Simulation summary

With r2SCAN+rVV10, we obtain for TlAcSe<sub>2</sub> (space group Fm-3m) a theoretical density of 8.88 g/cc, a decomposition energy ΔE<sub>d</sub> (compound minus competing phases) of 97 meV/atom and a cohesive energy E<sub>c</sub> of 4.47 eV per atom. With r²SCAN, we obtain for PbMo<sub>6</sub>Se<sub>6</sub>S<sub>2</sub> (space group P1) an atomic volume of 21.1 Å^3/atom.